First-principles data

Q: What does PBEsol give for orthorhombic Nb<sub>3</sub>MoSi<sub>2</sub> (No. 42)?
A: The DOS near E<sub>F</sub> (about ±0.2 eV) is 0.851 states/eV per atom.

Task: estimate the PBEsol result for orthorhombic Sn<sub>3</sub>InO (No. 63).
Answer: DOS near E<sub>F</sub> (about ±0.2 eV) 0.404 states/eV per atom